- interstitial H atom close to the interface of amorphous Al₂O₃ with single-layer WSe₂, 3.3 Å into the amorphous Al2O3 from interface 2, bonded to 1 O at charge +1, bonded to 2 Al at charge -1: HSE06+D3(BJ) (remark: one site in one model; shallow levels aren't counted; includes a wider rearrangement of the stack) ground-state charge for an electron chemical potential at the VBM of monolayer WSe₂ 1 e, stable defect charge at EC − EF = 0 in 1L WSe₂ -1 e